DFT results

[AM05] CoCrS2Br2, sheet: magnetization M = 0.48 μ_B/atom
[DFT-PBEsol] cubic Ru2Cu (Fm-3m), lattice fixed to that of Al2Cu: lowest zone-center optical phonon frequency (negative if imaginary) = 13.45 cm⁻¹